{"formula": "β-Si3N4", "sg": "P63/m", "case": "vanadium (V, which isn't a vacancy) on Si's site, charge -1, spin 1, about Cs symmetry", "xc": "HSE06", "summed spin population Σρ(N) [electrons]": 0.13, "summed spin population Σρ(Si) [electrons]": 0.06, "summed spin population Σρ(V) [electrons]": 1.81}